[r²SCAN+rVV10] β-Si3N4(0001) surface with 6.0 NH2/nm² and 6.0 NH/nm², reaction N-WF5* + NH3 → N-WF4(NH2)* + HF (co-reactant's ligand exchange; following N-H* + WF6 → N-WF5* + HF; the grafted W is bonded to one N of the surface; one surface proton has also moved), slab model with a 1.50 nm² lateral cell (remark: this method missed its lab check on barriers): activation barrier relative to the adsorbed state = 0.79 eV, ETS relative to separated reactants = 0.31 eV, Ea,rev (from adsorbed products) = 0.24 eV, maximum uphill energy along the full pathway through desorption, from any state to any later one = 1.18 eV
[HSE06-D3(BJ)//r²SCAN+rVV10 with a CCSD(T) cluster correction] H-covered Si(001)-2×1, with one C atom just under the site, reaction H* + H* → H2(g) (recombinative desorption) at the two atoms of one dimer (Si-H and Si-H), 2.36 nm² cell (remark: r2SCAN+rVV10 missed its lab check on barriers): barrier height = 2.86 eV, Ea,rev (from adsorbed products) = 0.66 eV